SrLaScHfO6 (space group Pc) by HSE → calculated minimum direct band gap 5.83 eV
Cu2S (space group P63/mmc) by HSE06+D3 → calculated energy gap 0.00 eV; vs experiment: band gap 1.2 eV (hexagonal, p-type)